formula & space group & case & method & result \\
\hline
Fe2CoGe & F-43m, No. 216 & - & DFT (r2SCAN) & average DOS within approximately ±0.4 eV of the Fermi level 0.621 states/eV per atom; near-E_F spin polarization -32.79 %; highest spin magnetic moment among all atomic sites 2.851 μB \\
NiAg2Cu4(11-20) slab & R3m, No. 160 & 6.6 Å film & DFT (r2SCAN) & avg. NN distance r_NN 2.467 angstrom; slab thickness d between the centres of the outermost atoms 5.939 angstrom; smallest interatomic separation 2.300 angstrom \\
SrSbO2Cl & Cmcm & - & DFT (LDA) & Debye temperature from elastic constants 314.8 K \\
VCr5(100) slab & Cmmm, No. 65 & 12.0 Å film & DFT (r2SCAN) & WF 4.86 eV \\